DFT results

According to DFT-PBEsol, the (11-20) facet of Ge3C in R3m (5.4 Å thick layer) has a vacuum work function of 4.7 eV.
At the DFT-PBEsol level, the (001) surface of Ru2GaBi in P21 (5.1 Å film) shows a vacuum work function of 4.1 eV.